With WC, we obtain for W3N [P6322, #182] an average volume per atom of 13.2 Å^3/atom.
Calculations on FrYS2 [P63/mmc, #194] with SCAN+rVV10 yield a hole eff. mass (directional harmonic avg.) of 0.703 m_0.
Calculations on Y4InAl2N7 [R3m, #160] with PET-MAD-S 1.6 (machine-learned potential) yield a G_Hill of 81.82 GPa, an E_VRH of 213.0 GPa, an elastic constant C11 of 302.0 GPa, an elastic constant C12 of 138.4 GPa, an elastic constant C13 of 90.97 GPa and an elastic constant C33 of 365.3 GPa.
With PBEsol, we obtain for NaLaSe2 [R-3m, #166] a hole eff. mass (directional harmonic avg.) of 1.135 m_0.